Task: estimate the r2SCAN result for Ca4Ag2Ge (R-3m).
Answer: resistivity–mean free path product along the worst axis 32.7 ×10⁻¹⁶ Ω m²

Q: What does r2SCAN+rVV10 give for TlCaPO4 (P21/m)?
A: The V_zz(P) is -0.86 ×10²¹ V/m² and the electric field gradient asymmetry η at the phosphorus nucleus is 0.21.

Q: What does r2SCAN+U give for Ce2Ti2O7 pyrochlore?
A: The density of states effective mass for electrons is 1.6 m0, the N_C (300 K) is 5.1e+19 cm^-3, the energy difference from the first conduction band to the next with the same spin is 0.00 eV, the energy separation to the opposite-spin conduction band minimum is 0.01 eV, the effective mass (holes) is 44 m0 and the m*_DOS,h is 14 m0.

Q: What does r2SCAN give for LaZn3Ga (I4mm)?
A: The minimum Zn–Ga interatomic distance is 2.49 Å, the distance between nearest zinc atoms is 2.54 Å and the minimum La–Ga interatomic distance is 3.28 Å.

Q: What does r2SCAN give for AgPN2 (#122)?
A: The magnitude of the N quadrupole coupling constant is 2.79 MHz and the max. NQR freq. (N) is 2.48 MHz.

Task: estimate the r2SCAN result for HfMoMn4 (#216).
Answer: maximum spin moment within an atomic sphere 3.11 Bohr magnetons and energy difference E_non-AM − E_AM between the most stable non-altermagnetic and altermagnetic orders -53 meV per magnetic atom

Task: estimate the r2SCAN result for Fe3Ni3Pt2 (Pmmm).
Answer: abs(m_spin) on Ni (SOC) 0.86 Bohr magnetons, abs(m_spin) on Pt (SOC) 0.38 Bohr magnetons and net spin moment with SOC 12.39 μB per formula unit

Q: What does r2SCAN give for MnNi2Au (#123)?
A: The density of states at the Fermi level with spin-orbit coupling is 0.67 per eV per atom.

Task: estimate the r2SCAN shifted to the HSE06 gap result for CuCo4GaS8 (F-43m).
Answer: long-wavelength index of refraction 3.28, electronic contribution to the dielectric constant 10.7, real part of the complex refractive index at 589 nm 3.94, absorption threshold for vertical transitions at α = 1 μm⁻¹ 2.33 eV, calculated offset of the absorption onset above the band gap 0.73 eV and absorption threshold for vertical transitions at α = 10 μm⁻¹ 2.38 eV

Task: estimate the r2SCAN result for CaAlSiH (#156).
Answer: magnitude of the H quadrupole coupling constant 0.031 MHz and max. NQR freq. (H) 0.023 MHz

Task: estimate the r2SCAN result for HfSn(PO4)2 (#12).
Answer: ΔE(VB1–VB2) 0.78 eV

Q: What does r2SCAN give for HfMoCu (#129)?
A: The magnitude of the Mo quadrupole coupling constant is 0.923 MHz, the max. NQR freq. (Mo) is 0.277 MHz, the V_zz(Cu) is 0.28 ×10²¹ V/m², the electric field gradient asymmetry η at the copper nucleus is 0.00, the magnitude of the Cu quadrupole coupling constant is 1.47 MHz and the max. NQR freq. (Cu) is 0.736 MHz.